crystal & symmetry & system & method & remark & substitutional energy [eV] \\
\hline
ordered Sn0.25Ge0.5Si0.25Se2 & P2, No. 3 & Cl_{Se} defect (next to 1 Si and 1 Sn), 1 in 16 & r²SCAN+D3(BJ)-ATM & - & -0.12 \\
Al2NiW & Fm-3m, No. 225 & Zn_{Ni} defect, 1 in 8 & TM & doubtful: it includes the strain energy of another functional's geometry & 0.94 \\
In5P2As3 & F222 & Sn substituting for As (site 2 of 2), 1 in 9 & DFT (PBEsol) & - & 1.35 \\
Al2CoCuRh2Ti2 & P-4m2, No. 115 & Pb_{Al} defect, 1 in 8 & DFT (r2SCAN) & - & 2.25 \\
ordered PtSSe0.75Te0.25 & Pm, No. 6 & Cl_{S} defect (site 3 of 4), 1 in 8 & DFT (LDA) & doubtful: it includes the strain energy of another functional's geometry & 0.35 \\
La3Co2Ni4 & C2/m & Ba substituting for La (site 2 of 2), 1 in 9 & DFT (r2SCAN) & - & 1.43 \\
Ti2C & I41/amd & Ru substituting for Ti, 1 in 16 & SevenNet-0 (machine-learned potential) & - & 0.60 \\
Ge2LaPt & P2_1/m, No. 11 & Sn_{Ge} defect (3-fold site), 1 in 16 & vdW-DF3-opt2 & doubtful: it includes the strain energy of another functional's geometry & 0.32 \\